First-principles data

According to HSE06 on r²SCAN+rVV10 geometries, an anatase TiO2 supercell of 8 formula units with 1 Mg and 2 Sb substituting for Ti (relaxed to zero stress, lowest-energy configuration sampled) (remark: the same calculation in r2SCAN+rVV10 missed its lab check; these methods wrongly put other TiO2 phases below rutile) has an energy relative to the rutile phase of 21.0 meV per formula unit.
At the HSE06 on r²SCAN+rVV10 geometries level, α-PbO2-type TiO2 with 2 Al and 1 Mo both substituting for Ti per 8 formula units (relaxed to zero stress, lowest-energy configuration sampled) (remark: the same calculation in r2SCAN+rVV10 missed its lab check; these methods wrongly put other TiO2 phases below rutile; the α-PbO2-type cell's phonons weren't tested) shows an energy relative to the rutile phase of -28.5 meV per formula unit.